- IrMoO4 (#65), at 15 gigapascals: DFT (LDA) (remark: not the ground state) net magnetic moment μ 0.05 μ_B/atom
- Sr3HfTi2O9 (P-3m1): DFT-PBEsol calculated E_gap 2.21 eV
- Ba2Ag2CS (#187): PET-OMAD-S (machine-learned potential) lowest q = 0 optical phonon frequency ν_opt (minus sign if imaginary) 58.58 1/cm
- CsLuScCAs (#105): DFT (LDA) (remark: doubtful: it includes the strain energy of another functional's geometry) energy relative to the P4mm ordering -2.612 meV atom⁻¹